Q: What does r²SCAN+U shifted to the HSE06 gap give for Mn₄La₂Ba₂O₁₁ (Cmmm, no. 65)?
A: The long-wavelength refractive index is 2.35, the electronic contribution to the dielectric constant is 5.50, the optical constant n at 589 nm is 2.60, the long-wavelength birefringence is 0.092, the birefringence at a wavelength of 589 nm is 0.211 and the absorption threshold for vertical transitions at α = 1 μm⁻¹ is 2.44 eV.

Task: estimate the r²SCAN shifted to the HSE06 gap result for PaLa₂NaN₄ (Fmm2, no. 42).
Answer: long-wavelength refractive index 2.62, electronic contribution to the dielectric constant 6.87, optical constant n at 589 nm 2.89, long-wavelength birefringence 0.120, birefringence at a wavelength of 589 nm 0.105 and absorption threshold for vertical transitions at α = 1 μm⁻¹ 2.19 eV

Task: estimate the r²SCAN+rVV10 shifted to the HSE06 gap result for Ag₂KCs₃As₂ (Pm, no. 6).
Answer: long-wavelength refractive index 2.59, electronic contribution to the dielectric constant 6.72, optical constant n at 589 nm 3.26, long-wavelength birefringence 0.333, birefringence at a wavelength of 589 nm 0.984 and absorption threshold for vertical transitions at α = 1 μm⁻¹ 1.85 eV

Task: estimate the r²SCAN shifted to the HSE06 gap result for Ag2CrS2F (P-3m1).
Answer: long-wavelength refractive index 2.94, electronic contribution to the dielectric constant 8.64, optical constant n at 589 nm 3.93, long-wavelength birefringence 0.174, birefringence at a wavelength of 589 nm 0.901 and absorption threshold for vertical transitions at α = 1 μm⁻¹ 2.05 eV

Q: What does r²SCAN+U shifted to the HSE06 gap give for NaZnFe₂P₃O₁₂ (P2₁2₁2₁, no. 19)?
A: The long-wavelength refractive index is 1.72, the electronic contribution to the dielectric constant is 2.97, the optical constant n at 589 nm is 1.76, the long-wavelength birefringence is 0.020, the birefringence at a wavelength of 589 nm is 0.023 and the Abbe number V_d is 25.

Task: estimate the r²SCAN+rVV10 shifted to the HSE06 gap result for TmHIBr (R3m, no. 160).
Answer: long-wavelength refractive index 2.22, electronic contribution to the dielectric constant 4.94, optical constant n at 589 nm 2.31, long-wavelength birefringence 0.053, birefringence at a wavelength of 589 nm 0.068 and Abbe number V_d 20

Q: What does r²SCAN+U shifted to the HSE06 gap give for Co₈YCaBa₂O₁₄ (P1, no. 1)?
A: The long-wavelength refractive index is 2.07, the electronic contribution to the dielectric constant is 4.30, the optical constant n at 589 nm is 2.27, the long-wavelength birefringence is 0.057, the birefringence at a wavelength of 589 nm is 0.113 and the absorption threshold for vertical transitions at α = 1 μm⁻¹ is 2.15 eV.

Q: What does r²SCAN+rVV10 shifted to the HSE06 gap give for C₁₄H₉ClN₂O₂S (P1̄, no. 2)?
A: The long-wavelength refractive index is 1.97, the electronic contribution to the dielectric constant is 3.89, the optical constant n at 589 nm is 2.09, the long-wavelength birefringence is 0.722, the birefringence at a wavelength of 589 nm is 0.893 and the Abbe number V_d is 9.6.

Q: What does r²SCAN shifted to the HSE06 gap + spin-orbit coupling give for BiInTe3 (P21/m)?
A: The long-wavelength refractive index is 3.81, the electronic contribution to the dielectric constant is 14.5, the optical constant n at 589 nm is 3.57, the long-wavelength birefringence is 1.016, the birefringence at a wavelength of 589 nm is 0.616 and the absorption threshold for vertical transitions at α = 1 μm⁻¹ is 0.61 eV.

Task: estimate the r²SCAN shifted to the HSE06 gap + spin-orbit coupling result for K3H2I3 (C2/m).
Answer: long-wavelength refractive index 1.67, electronic contribution to the dielectric constant 2.78, optical constant n at 589 nm 1.70, long-wavelength birefringence 0.030, birefringence at a wavelength of 589 nm 0.032 and Abbe number V_d 26

Q: What does r²SCAN shifted to the HSE06 gap + spin-orbit coupling give for zinc tetracyanoplatinate (ZnPt(CN)₄) (P4₂/mcm, no. 132)?
A: The long-wavelength refractive index is 1.70, the electronic contribution to the dielectric constant is 2.89, the optical constant n at 589 nm is 1.73, the long-wavelength birefringence is 0.138, the birefringence at a wavelength of 589 nm is 0.147 and the Abbe number V_d is 30.

Task: estimate the r²SCAN shifted to the HSE06 gap result for Ca₂AsN₃ (Cmce, no. 64).
Answer: long-wavelength refractive index 2.21, electronic contribution to the dielectric constant 4.88, optical constant n at 589 nm 2.28, long-wavelength birefringence 0.108, birefringence at a wavelength of 589 nm 0.115 and Abbe number V_d 25